Computed values

With r2SCAN ΔSCF on r2SCAN+rVV10 geometries, we obtain for a C atom (in C2H5N; bonded to 2 H and N, and to Ir of the surface) of the adsorbed product of the step NMe2* → MeN=CH2* + H* (earlier: NMe2 is adsorbed alone) on bare Ir(111) (coverage 0.98 per nm²) (remark: not checked against measurements; the product may have lower forms) a core-level C 1s binding-energy shift (relative to C bonded to 3 H and N in gaseous HNMe2, after adding the adsorbate-free surface's work function) of -1.85 eV, an initial-state part of the C 1s shift (relative to C bonded to 3 H and N in gaseous HNMe2, after adding the adsorbate-free surface's work function) of 1.81 eV and a final-state (screening) part of the C 1s shift (relative to C bonded to 3 H and N in gaseous HNMe2, after adding the adsorbate-free surface's work function) of -3.66 eV.

With HSE06 ΔSCF on r2SCAN+rVV10 geometries, we obtain for a C atom (in CHO2Ru; bonded to H and 2 O) of the adsorbed product of the step O-Ru(C5H5)* + HCOOH → O-Ru(O2CH)* + CpH (earlier: RuCp2 binds at O-H and loses Cp as CpH) on SiO2(101) (α-cristobalite, single SiOH: 4.9 nm⁻²) (0.61 nm⁻² coverage) (remark: not checked against measurements; the product may have lower forms; less sure, as electrons probably drifted into a level that the hole pulls down) a core-level C 1s binding-energy shift (relative to C bonded to H and 2 O in gaseous HCOOH) of -1.63 eV.